Simulation summary

| Crystal | Method | Shortest interatomic distance to Ir at the top of the lowest hopping barrier [Å] | Height above the topmost atom of the clean surface at the saddle point of the lowest-barrier hop [Å] | Bader charge at the transition state for the most favourable hop [e] | Hirshfeld spin moment (absolute value) of the diffusing adatom at the top of the lowest hopping barrier [μ_B] |
|---|---|---|---|---|---|
| isolated titanium adatom on the (111) surface of iridium subjected to 1.5% tensile biaxial strain | r2SCAN+rVV10 | 2.28 | 1.76 | 1.34 | 0.00 |